First-principles data

Task: estimate the DFT-LDA result for Si at the Al position (2-fold site) in RuAl₅ intermetallic (I4/mcm, no. 140) (2.5% Si substitution).
Answer: density of states within about 0.4 eV of the Fermi energy 0.441 states/eV per atom